{"compound": "WMnPt₄", "space_group": "P4/mmm", "method": "r²SCAN", "largest spin moment within a sphere [μB]": 3.95}
{"compound": "TiFe₆Sn₆", "space_group": "P6/mmm", "method": "r²SCAN", "sunlight absorbed by an opaque piece [%]": 44, "daylight through a 10 nm film [%]": 21, "width of hyperbolic range [eV]": 0.00, "mean interband ε2 from 800 to 2500 nm": 42}
{"compound": "Mg₅Ga₆", "space_group": "Cmmm", "method": "r²SCAN", "colour CIELAB (L*)": 83, "colour CIELAB (a*)": 5, "colour CIELAB (b*)": -3, "colour CIELAB (C*)": 5}
{"compound": "Mg₂HgZnS₄", "space_group": "I-42m", "method": "r²SCAN", "electrons per atom (filled shells, Hg 5d)": 10, "band centre from the valence band top (filled shells, Hg 5d) [eV]": -5.83, "electrons per atom (filled shells, Zn 3d)": 10, "band centre from the valence band top (filled shells, Zn 3d) [eV]": -5.68, "electrons per atom (filled shells, S 3p)": 5.3, "band centre from the valence band top (filled shells, S 3p) [eV]": -1.89}